First-principles data

PET-OMAD-S (machine-learned potential) gives a neutral interstitial H atom (H_{i}) in bcc Nb (32-atom cell, from the pure elements) a formation energy E_f of -0.39 eV.
PBEsol predicts that a neutral Ga vacancy in ScGaN2 (R-3m) (28-atom cell, from the pure elements) has a formation energy E_f of 5.59 eV.
r2SCAN+rVV10 gives a neutral Se-on-S antisite defect (Se_{S}) (next to 3 V) in WVS2Se2 (P3m1, No. 156) (24-atom cell, from the pure elements) (remark: doubtful: it includes the strain energy of another functional's geometry) a formation energy E_f of 0.53 eV.
r2SCAN gives a neutral N interstitial (N_{i}) in GeSi5N8 (R-3m, No. 166) (28-atom cell, from the pure elements) a formation energy E_f of 5.77 eV.
WC predicts that a neutral N interstitial (N_{i}) in zinc blende GaN (F-43m, No. 216) (32-atom cell, N-rich) (remark: doubtful: it includes the strain energy of another functional's geometry) has a formation energy E_f of 5.05 eV.
PBE predicts that a neutral Ga monovacancy (V_{Ga}) (12-fold site) in YCoGa5 (P4/mmm, No. 123) (28-atom cell, from the pure elements) has a formation energy E_f of 1.18 eV.
PBEsol gives a neutral C vacancy in Sc3C2F (P-3m1) (24-atom cell, from the pure elements) a formation energy E_f of 1.54 eV.
PBEsol gives a neutral N monovacancy (V_{N}) in YN (P63/mmc, No. 194) (48-atom cell, N-rich) a formation energy E_f of 3.62 eV.
MACE-MPA-0 (machine-learned potential) predicts that a neutral N monovacancy (V_{N}) (site 7 of 8) in Sn2GeSi3N8 (Pm, No. 6) (28-atom cell, from the pure elements) has a formation energy E_f of 0.71 eV.
PBEsol predicts that a neutral N interstitial in Rh (Fm-3m) (27-atom cell, from the pure elements) has a formation energy E_f of 1.57 eV.
r2SCAN gives a neutral Pt monovacancy (V_{Pt}) in IrPt (R-3m, No. 166) (32-atom cell, Ir-rich) (remark: doubtful) a formation energy E_f of 1.12 eV.
SevenNet-l3i5 (machine-learned potential) predicts that a neutral Li interstitial (Li_{i}) in Na5LiF6 (P-3m1, No. 164) (36-atom cell, from the pure elements) has a formation energy E_f of -0.41 eV.
r2SCAN predicts that a neutral Ga vacancy in YGa2 (P6/mmm) (24-atom cell, Y-rich) (remark: doubtful: it includes the strain energy of another functional's geometry) has a formation energy E_f of 0.68 eV.
PBEsol gives a neutral In monovacancy (V_{In}) (site 2 of 3) in In3Ga2P3As2 (Imm2, No. 44) (30-atom cell, from the pure elements) (remark: doubtful: it includes the strain energy of another functional's geometry) a formation energy E_f of 2.78 eV.
PBEsol predicts that a neutral Ga interstitial (Ga_{i}) in Ga3PAs2 (P3m1, No. 156) (24-atom cell, from the pure elements) (remark: doubtful) has a formation energy E_f of 2.81 eV.
PBEsol gives a neutral Os monovacancy (V_{Os}) in antifluorite K2OsBr6 (36-atom cell, from the pure elements) a formation energy E_f of 3.07 eV.